MACE-MPA-0 (machine-learned potential) predicts that HfZrMo4O16 (C2) has a bulk modulus B_0 of 96 GPa. DFT (PBEsol) predicts that LiBaBiICl₅ (No. 1) has a bulk modulus B_0 of 23 GPa. rVV10 predicts that Ni₂Al₂Se₅ (No. 164) (remark: not the ground state; doubtful) has a bulk modulus B_0 of 45 GPa. MACE-MPA-0 (machine-learned potential) predicts that CsKO (C2/m) has a bulk modulus B_0 of 9 GPa. HSE06 hybrid DFT gives WIr₂Al (No. 123) a bulk modulus B_0 of 314 GPa. DFT (PBEsol) predicts that Y₂GaGe₂ (No. 12) has a bulk modulus B_0 of 83 GPa. PET-OMat-S (machine-learned potential) gives Nb4Mn4Ni4Al3Ga (P-43m) a bulk modulus B_0 of 184 GPa. PET-OMAD-S (machine-learned potential) predicts that Pd₆InSn₇ (No. 8) has a bulk modulus B_0 of 100 GPa. r2SCAN meta-GGA gives RhAl2 (Fm-3m) a bulk modulus B_0 of 136 GPa. DFT (PBEsol) predicts that Zn2SiO4 (I-42m) has a bulk modulus B_0 of 108 GPa. DFT (PBEsol) predicts that HfTiS4 (Imma) has a bulk modulus B_0 of 48 GPa. DFT (PBEsol) predicts that Mn₂IrPtSn₂ (No. 115) has a bulk modulus B_0 of 123 GPa.